At the DFT-r2SCAN level, tetragonal AgCuCdSiSe4 in I-4, No. 82 shows a m*_DOS (electrons) of 0.11 mₑ, an effective density of states in the conduction band at 300 K of 9.6e+17 per cm³, an energy separation between the two lowest conduction bands of 1.48 eV, a hole mass of 0.89 mₑ, a m*_DOS,h of 1.6 mₑ and a hole effective density of states (Nv) at 300 K of 5.2e+19 per cm³.
According to DFT-r2SCAN, tetragonal KCuO in I4/mmm, No. 139 has a formation energy per atom of -1.1 eV atom⁻¹.
According to DFT-r2SCAN, orthorhombic Ta3CoB7 in Cmcm, No. 63 has a maximum ρλ over the transport axes of 16.4 ×10⁻¹⁶ Ω m².
According to r²SCAN+rVV10, tetragonal CaSnP in P4/nmm, No. 129 has a spectral reflectance R(λ) at 450 nm of 35 %, a spectral reflectance R(λ) at 550 nm of 41 %, a spectral reflectance R(λ) at 633 nm of 38 % and a spectral reflectance R(λ) at 650 nm of 35 %.
At the DFT-r2SCAN level, tetragonal CsK2IrO4 in I4/mmm, No. 139 shows an average Bader charge of Cs of 0.83 e, an average Bader charge of K of 0.87 e, an average Bader charge of Ir of 1.64 e and an average Bader charge of O of -1.05 e.
According to DFT-r2SCAN, tetragonal HfTaFe in I4mm, No. 107 has a Hf 5d PDOS at E_F (states/eV/Hf atom) of 0.61, a Ta 5d PDOS at E_F (states/eV/Ta atom) of 0.64 and a Fe 3d PDOS at E_F (states/eV/Fe atom) of 0.55.
At the DFT-r2SCAN level, orthorhombic Ti2VSi6 in C222, No. 21 shows an imaginary part of the interband dielectric function at 3 eV of 16 and an imaginary part of the interband dielectric function at 5 eV of 23.
According to DFT-r2SCAN, Ti6O in P-31c (remark: elastically unstable) has a stiffness coefficient c11 of 171 GPa, a stiffness coefficient c12 of 171 GPa, a stiffness coefficient c13 of 76.8 GPa, a stiffness coefficient c33 of 276 GPa, a stiffness coefficient c44 of 79.4 GPa and a stiffness coefficient c15 of -10.5 GPa.
According to r²SCAN+SOC, monoclinic Ca2ZrSnN4 in P2/m, No. 10 has a hole-band spin splitting of 0.00 meV, a linear spin-splitting coefficient for holes of 0.00 eV Å, a spin splitting of the conduction band of 0.00 meV and a conduction band spin splitting parameter α_c of 0.00 eV Å.
At the DFT-r2SCAN level, orthorhombic Ba4Nb4O11 in Cmmm, No. 65 shows a G of 87.2 GPa, a Young's modulus (Y) of 222 GPa, a ν of 0.27, a volumetric mass density of 6.60 g cm⁻³, a bulk modulus −V(∂P/∂V) of 157 GPa and an A^U of 0.22.
At the r²SCAN+U+rVV10 level, monoclinic MnSn2O2Br2 in C2/m, No. 12 shows a calculated E_g^dir of 2.40 eV and a calculated fundamental gap including spin–orbit effects of 2.26 eV.
According to DFT-r2SCAN, hexagonal EuPd2Cu3 in P6/mmm, No. 191 has an absorption cross section per unit volume of a small sphere in water from 400 to 700 nm of 20 μm²/μm³ and an absorption cross section per unit volume of a small sphere in water from 700 to 1350 nm of 5.9 μm²/μm³.